When Al,W:Hf0.5Zr0.5O2, orthorhombic Pbcn, 12.5% Al + 6.25% W on cation sites (zero external stress, random alloy modelled by one Hf13Zr13Al4W2O64 SQS) is calculated with r²SCAN+rVV10, the effective coordination number of W is 5.3, the mean bond length of W is 1.890 Å, the effective coordination number of O is 2.7 and the mean bond length of O is 2.039 Å.